DFT results

[DFT-HSE06] AuIn6Bi2 in P2/m: mean density of states in a window of roughly ±0.2 eV centred on E_F = 0.326 states/eV per atom
[DFT-PBEsol] PdAuIn2 in P4/mmm: mean density of states in a window of roughly ±0.2 eV centred on E_F = 0.261 states/eV per atom, avg. Fermi velocity v_F = 9.804 10⁵ m/s, polycrystalline shear modulus in the Voigt-Reuss-Hill approximation = 15.90 GPa, isotropic Young's modulus in the Voigt–Reuss–Hill (VRH) scheme = 45.59 GPa, stiffness matrix element C11 = 128.5 GPa, stiffness matrix element C12 = 105.4 GPa
[DFT-r2SCAN] Ti5GeSb2 in I4/mcm, (101) face, 9.2 Å thick film: mean density of states in a window of roughly ±0.2 eV centred on E_F = 1.036 states/eV per atom
[DFT-PBEsol] Ba2Y2Bi2S in I4/mmm, (100) surface, 7.7 Å film: mean density of states in a window of roughly ±0.2 eV centred on E_F = 0.866 states/eV per atom